Computed values

compound & space group & method & mean nearest-neighbour (NN) distance of antimony for a coordination number of 3 [Å] \\
\hline
Cu₂BiSbS₄ & Pmn2₁, No. 31 & PBEsol & 2.563 \\
stibioclaudetite (SbAsO3) & P21/c & PBE+D3(BJ) & 2.046 \\